First-principles data

| compound | functional | remark | result |
|---|---|---|---|
| zirconium disilicide/In2AsP(110) metal-semiconductor junction | r2SCAN with HSE06 band edges | this method failed a lab check: a barrier's change between two contacts on one III–V crystal; this method failed a lab check: a barrier's change between two nitrides or other such compounds on Si or Ge | φBn 0.19 eV; φBp 0.56 eV |
| Bi-doped Ag at 500 K | DFT (r2SCAN) | - | free energy of solute segregation to grain boundaries -0.372 eV; solute segregation energy at the strongest trapping site -0.623 eV; solute relaxation volume 12.778 Å3 |
| potassium(110)/antifluorite-structured lithium oxide (110) | r2SCAN+rVV10 | this method failed a lab check: a work of adhesion's change between two substrates | ideal work of separation (W_sep) 0.34 J m-2; adhesion work (no more than twice the surface energy of the metal) 0.26 J m-2; equilibrium wetting angle θeq 0 ° |
| hafnium(0001)/rock salt-structured magnesium oxide (110) | r2SCAN+rVV10 | - | interfacial distance 2.28 Å |